bare C54-TiSi2(001) slab, reaction MoOF4 → MoF4* + O* (with further changes of bonds), 1.57 nm² cell; optB88-vdW//r²SCAN+rVV10 (remark: r2SCAN+rVV10 missed its lab check on barriers; a higher saddle may lie on the way; a lower path may exist; its electronic state is in doubt; other bonds change too; the slab has a lower form); TS energy relative to separated reactants -4.10 eV; highest energy barrier from a minimum lying on the path itself 0.10 eV
amorphous SiO2 with 4.1 OH per nm², reaction O-H* + HfCl4 → O-HfCl3* + HCl at a full inhibitor layer of trimethoxy(phenyl)silane (bound by SiPh(OMe)3 + H* → SiC8H11O2* + CH4O; 2.1 per nm²), 1.45 nm² cell; optB88-vdW//r²SCAN+rVV10 (remark: not checked against measurements; one patch of a glass that a learned potential made; the slab has a lower form); TS energy relative to separated reactants -0.73 eV; activation barrier from the adsorbed state 0.65 eV; increase in TS energy caused by the inhibitor, relative to the uninhibited surface, each at its best site -0.04 eV; reaction energy with the products still adsorbed, referenced to the separated reactants -0.96 eV; reaction energy to the fully separated products, referenced to the separated reactants -0.62 eV
a-Al2O3 with an OH site density of 7.2 sites/nm², reaction [CH3S]* + MoCl5 → Cl* + [CH3S]MoCl4 at a full inhibitor layer of methanethiol (bound by MeSH + OH* → CH3S* + H2O; 4.5 per nm²), 1.11 nm² cell; rev-vdW-DF2//r²SCAN+rVV10 (remark: not checked against measurements; from a constrained structure, not a true saddle; one patch of a glass that a learned potential made; the products lie above the transition state; the slab has a lower form); TS energy relative to separated reactants -1.16 eV
a-HfO2 with an OH site density of 6.7 sites/nm², reaction O-H* + Hf(MeCp)2Me(OMe) → O-Hf(MeCp)2(OMe)* + CH4 (Hf(MeCp)2Me(OMe) = methoxo(methyl)bis(methylcyclopentadienyl)hafnium) at a full inhibitor layer of (dimethylamino)trimethylsilane (bound by SiMe3(NMe2) + H* → SiC3H9* + C2H7N; 2.5 per nm²), less one molecule per cell,, 1.19 nm² cell; ωB97M-V//r²SCAN+rVV10 (remark: not checked against measurements; a spectator ligand has slipped on or left its metal; an unconfirmed saddle; one patch of a glass that a learned potential made); TS energy relative to separated reactants 0.46 eV; activation barrier from the adsorbed state 1.81 eV; increase in TS energy caused by the inhibitor, relative to the uninhibited surface, each at its best site 0.95 eV
amorphous Si3N4 with 4.3×10¹⁴ cm⁻² NH2 and 4.3×10¹⁴ cm⁻² NH, reaction N-H* + MoCl5 → N-MoCl4* + HCl at a full inhibitor layer of benzenethiol (bound by PhSH + NH2* → C6H5S* + NH3; 3.4 per nm²), 1.16 nm² cell; rev-vdW-DF2//r²SCAN+rVV10 (remark: not checked against measurements; its edge-sharing tetrahedra may be unusually reactive; one patch of a glass that a learned potential made; the slab has a lower form); TS energy relative to separated reactants 2.01 eV; activation barrier from the adsorbed state 2.55 eV; increase in TS energy caused by the inhibitor, relative to the uninhibited surface, each at its best site 2.85 eV; reaction energy with the products still adsorbed, referenced to the separated reactants 1.80 eV; reaction energy to the fully separated products, referenced to the separated reactants 1.34 eV
bare TiN(100), reaction MoO2Br2 → MoO2Br* + Br* at a full inhibitor layer of acetylacetone (enol) (bound by Hacac → C5H7O2* + ½ H2; 3.4 per nm²), 1.78 nm² cell; r²SCAN+rVV10 (remark: not checked against measurements; from a constrained structure, not a true saddle; its electronic state is in doubt); TS energy relative to separated reactants -0.27 eV; increase in TS energy caused by the inhibitor, relative to the uninhibited surface, each at its best site 3.93 eV
clean CoSi2(111) terminated by a Si-Co-Si trilayer, reaction MoO2Cl2 → MoOCl2* + O*, 1.10 nm² cell; RPBE//r²SCAN+rVV10 (remark: r2SCAN+rVV10 missed its lab check on barriers; a higher saddle may lie on the way; other bonds change too); TS energy relative to separated reactants -0.37 eV
Cu2O(100) with 5.6 bridging OH per nm² (a model of copper's native oxide), reaction Hf(NMe2)4 → Hf(NMe2)3* + NMe2* (Hf(NMe2)4 = tetrakis(dimethylamido)hafnium) at a full inhibitor layer of acetylacetone (enol) (bound by Hacac + OH* → C5H7O2* + H2O; 2.8 per nm²), 1.43 nm² cell; optB88-vdW//r²SCAN+rVV10 (remark: not checked against measurements; a higher saddle may lie on the way; an unconfirmed saddle); TS energy relative to separated reactants 2.33 eV; activation barrier from the adsorbed state 3.13 eV
bare W(110), reaction W(CO)6 → W(CO)5* + CO*, 1.13 nm² cell; RPBE//r²SCAN+rVV10 (remark: r2SCAN+rVV10 missed its lab check on barriers; a lower path may exist; other bonds change too); TS energy relative to separated reactants -2.02 eV
bare Ru(0001), reaction HfCp(NMe2)3 → C11H22HfN3* + H* (by C-H scission; HfCp(NMe2)3 = (cyclopentadienyl)tris(dimethylamido)hafnium) at a full inhibitor layer of C6H6 (bound by C6H6 → C6H6*; 2.5 per nm²), less one molecule per cell,, 1.57 nm² cell; rev-vdW-DF2//r²SCAN+rVV10 (remark: not checked against measurements; an unconfirmed saddle; the inhibitors move aside, over an unknown barrier); TS energy relative to separated reactants -0.57 eV; activation barrier from the adsorbed state 0.77 eV; increase in TS energy caused by the inhibitor, relative to the uninhibited surface, each at its best site 1.77 eV
bare (111) face of copper, reaction Hf(OtBu)4 → Hf(OtBu)3* + OtBu* (Hf(OtBu)4 = tetrakis(tert-butoxo)hafnium) at a full inhibitor layer of 3-hexyne (bound by hexyne → C6H9* + ½ H2; 2.7 per nm²), less one molecule per cell,, 1.48 nm² cell; rev-vdW-DF2//r²SCAN+rVV10 (remark: not checked against measurements; the inhibitors move aside, over an unknown barrier); TS energy relative to separated reactants 1.47 eV; activation barrier from the adsorbed state 2.34 eV; increase in TS energy caused by the inhibitor, relative to the uninhibited surface, each at its best site 1.82 eV; reaction energy with the products still adsorbed, referenced to the separated reactants 0.41 eV
bare (110) face of molybdenum, reaction Hf(NMe2)4 → C8H23HfN4* + H* (by C-H scission; Hf(NMe2)4 = tetrakis(dimethylamido)hafnium) at a full inhibitor layer of butanethiol (bound by BuSH → C4H9S* + ½ H2; 5.9 per nm²), 1.54 nm² cell; optB88-vdW//r²SCAN+rVV10 (remark: not checked against measurements; from a constrained structure, not a true saddle; the inhibitors move aside, over an unknown barrier); TS energy relative to separated reactants 5.69 eV; activation barrier from the adsorbed state 6.50 eV; increase in TS energy caused by the inhibitor, relative to the uninhibited surface, each at its best site 8.46 eV
amorphous Si46N32C26H28 (SiCN:H, [H] = 21 at.%), reaction Si-N + HF → Si-F + H-N of one molecule with one Si-N bond, mean over 2 typical bonds; r²SCAN+rVV10 (remark: barely checked against measurements; the glass is a bond-switching model; this glass's gap and easiest reactions may be those of defects; probably about 0.2 eV too low, to judge by coupled cluster on molecules; many such bonds gave no path; at some sites the attacked bond doesn't fully break; at some sites a higher saddle may lie on the way); ΔE‡ (relative to the separated gas molecule and glass) 0.91 eV; activation energy E_a from the lowest-energy pre-reaction state at the bond 1.49 eV